Simulation summary

* MgAl2SiN4 [I-42m], (102) surface: r2SCAN+rVV10 ionization potential 5.21 eV
* Sc6Ni16Si7 [Fm-3m]: r2SCAN (remark: the magnetic order is undecided) net moment 0.03 μB per atom
* trigonal Na$_2$BaMnV$_2$O$_8$ [P$\bar{3}$]: r2SCAN+U volume 13.7 Å³ per atom
* trigonal W(N$_3$)$_6$ [P$\bar{3}$], Ni interstitial defect (Ni$_{i}$): r2SCAN+rVV10, against HSE06's band edges defect's donor level, below the conduction-band bottom 1.29 eV, defect's deepest level, from the nearer band edge 1.29 eV
* pyrite PtN$_2$, substitutional Pd impurity at the Pt site (Pd$_{Pt}$): the study of a defect (r2SCAN, against HSE06's band edges) defect's formation energy in mid-gap, under the growth that favours it 0.54 eV
* monoclinic Cu$_2$HfSe$_3$ [C2/m], neutral vacant Hf site (Va$_{Hf}$): r2SCAN+rVV10 change of the net moment by a vacancy 1.94 μB
* cubic RbNi$_2$F$_6$ [Fd$\bar{3}$m]: r2SCAN volume 14.0 Å³ per atom
* cubic SnGe$_7$ [P$\bar{4}$3m]: r2SCAN bulk modulus 65 GPa
* NdNi2Ge2(103) slab [I4/mmm]: RPBE adsorption energy of whole CO2 in RPBE -0.45 eV
* triclinic Ag$_4$Cu$_4$Al$_8$Te$_{15}$S(121) [P1]: r2SCAN surface energy 0.39 J/m²
* monoclinic CaLu$_2$Te$_4$ [P2/m]: HSE06 calculated least direct gap 1.30 eV
* orthorhombic Mn$_2$CoGe [Imm2]: r2SCAN density 7.63 g/cm³, energy above competing phases 92 meV/atom, cohesive energy 3.89 eV/atom, states at Fermi level 0.56 per eV per atom
* MnFeCoGe [F-43m]: r2SCAN shear modulus 97 GPa, Young's modulus 251 GPa
* HfSnTe4 [Cmc21]: r2SCAN holes' distance to the next band at their edge 0.57 eV
* cubic Ni$_2$TiSn(111) [Fm$\bar{3}$m], no spin: PBEsol surface energy 1.87 J/m²
* monoclinic Ni$_2$MnTe$_3$ [P2$_1$/m]: r2SCAN+rVV10 exfoliation energy 25.3 meV/Å²
* NeNi32Ge16Si16 [P1], no spin: r2SCAN energy of formation -0.27 eV per atom
* stage-2 lithiated graphite (LiC$_{12}$): r2SCAN+D4 shear modulus 116 GPa, Young's modulus 280 GPa
* orthorhombic Sr$_8$Cu$_{16}$O$_{15}$S [Fmm2]: HSE06 calculated band gap 3.13 eV
* monoclinic Cs$_2$PbTe$_2$ [P2$_1$/c]: r2SCAN density 4.78 g/cm³, energy above competing phases 20 meV/atom, cohesive energy 2.71 eV/atom
* tetragonal Cu$_2$SeCl [I$\bar{4}$2d]: HSE06+D3 energy of formation -0.27 eV per atom
* CeCo2GeC [Cmcm]: r2SCAN (remark: the magnetic order is undecided) largest atomic moment 0.55 μB, magnetisation 0.00 T, size of the spin polarisation at Fermi level 0.00 %, lead of parallel spins over the best other order -3 meV per magnetic atom
* pyroxene CaNiGe$_2$O$_6$: r2SCAN+U, with faces that a learned potential relaxed and DFT didn't formation energy of a 5 nm particle, from slabs that a learned potential relaxed and DFT didn't -2.046 eV per atom
* tetragonal ZrNiGe$_2$ [P4/nmm]: r2SCAN (remark: another defect is cheaper) energy of the cheapest swap of two unlike atoms 1.82 eV